Formula, Space group, Theory, Atomic volume [Å3/atom]
FeLaSi2, "R-3m, no. 166", MACE-MPA-0 (machine-learned potential), 18